PBEsol predicts that GaAl2Sb3 (I-4m2, tetragonal) has a conduction-band effective mass of 0.07 m_0.

PBEsol gives CsZnCl3 (Pm-3m, cubic) a conduction-band effective mass of 0.21 m_0.

RPBE predicts that Sr2ZnN2 (I4/mmm, tetragonal) has a conduction-band effective mass of 0.36 m_0.

LDA gives baddeleyite (ZrO2) a conduction-band effective mass of 1.39 m_0.